Simulation summary

Sn2Ag6Ba (P4/mmm) by r2SCAN+rVV10 → rigidity modulus 27 GPa, elastic modulus (E) 71 GPa
Ni2Si3 (Pnma) by r2SCAN → calculated energy band gap 0.00 eV
CaLiN (Pnma) by r2SCAN+rVV10 → density 2.41 g/cm^3, energy above the lowest-energy combination of other phases -41 meV atom⁻¹, atomisation energy per atom 3.69 eV per atom
C6N4 (P21/c) by DD-RSH-CAM → calculated DD-RSH-CAM Eg(min. direct) − Eg(fundamental) 0.05 eV
Ni4CoY (Cmmm) by r2SCAN → heat of formation -0.25 eV per atom
SrNi2Si (Pmmn), (100) surface by RPBE → RPBE E_ads(N2, molecular) -0.45 eV
GeSi2Se6 (100) (Ibam) by r2SCAN+rVV10 → surface energy 0.13 J/m2
W7Zr24FeN48 (Cm) by HSE06 → calculated energy band gap 1.81 eV